Calculated properties

WC predicts that the (112̄0) surface of 2H-SiC (P6₃mc) (9.3 Å slab, dangling bonds saturated with H) (remark: doubtful: it includes the strain energy of another functional's geometry) has a surface energy relative to the bulk and H2 molecules of -0.041 J/m².